Simulation summary

amorphous Ga2O3, Ga atom (bonded to 4 O at 1.82 to 1.85 Å), defect-free, quenched sample 8 by HSE06 on r2SCAN geometries (remark: such values missed their lab check; a learned potential made the glass) => quadrupole coupling C_Q of ⁷¹Ga -12.6 MHz
a-GaZnO (Ga:Zn = 5:1), Ga atom (bonded to 4 O; 3.69 Å from the defect) at interstitial H (charge +1; as a hydroxyl; nearest metals Ga at 2.4 Å, Ga at 2.5 Å, Ga at 2.9 Å, Ga at 3.1 Å and Zn at 3.3 Å) by LAK on r2SCAN geometries (remark: such values missed their lab check; a learned potential made the glass) => quadrupole coupling C_Q of ⁷¹Ga -19.1 MHz
amorphous In-Ga oxide (In:Ga = 1:5), Ga atom (bonded to 4 O; 2.72 Å from the defect) at an O vacancy (charge +2; the missing O was bonded to 2 Ga; nearest metals Ga at 2.7 Å, Ga at 2.7 Å, Ga at 2.9 Å, Ga at 2.9 Å and Ga at 3.4 Å) by LAK on r2SCAN geometries (remark: such values missed their lab check; a learned potential made the glass; includes a lasting rearrangement of the glass) => quadrupole coupling C_Q of ⁷¹Ga 27.2 MHz
amorphous Ga-Zn oxide (Ga:Zn = 2:1), Ga atom (bonded to 4 O at 1.81 to 1.87 Å) (the 2nd highest in coupling of 3 such), defect-free, quenched sample 3 by r2SCAN (remark: such values missed their lab check; a learned potential made the glass) => quadrupole coupling C_Q of ⁷¹Ga 14.3 MHz, field-gradient asymmetry η 0.19
a-GaZnO (Ga:Zn = 1:1), Ga atom (bonded to 5 O; 3.40 Å from the defect) at an O vacancy (charge 0; the missing O was bonded to 1 Ga and 2 Zn; nearest metals Ga at 1.5 Å, Zn at 1.8 Å, Zn at 2.1 Å, Ga at 2.8 Å and Ga at 3.3 Å) by HSE06 on r2SCAN geometries (remark: such values missed their lab check; a learned potential made the glass) => quadrupole coupling C_Q of ⁷¹Ga -12.1 MHz
amorphous indium gallium zinc oxide with an atomic ratio of In:Ga:Zn = 1:4:1, Ga atom (bonded to 4 O and 1 H; to 4 O without the defect; 1.71 Å from the defect) at an O vacancy holding one H (charge +1; as H on metal; the missing O was bonded to 3 Ga; nearest metals Ga at 1.7 Å, Ga at 1.9 Å, Ga at 2.4 Å, Ga at 3.6 Å and Ga at 3.8 Å) by LAK on r2SCAN geometries (remark: such values missed their lab check; a learned potential made the glass) => quadrupole coupling C_Q of ⁷¹Ga -29.8 MHz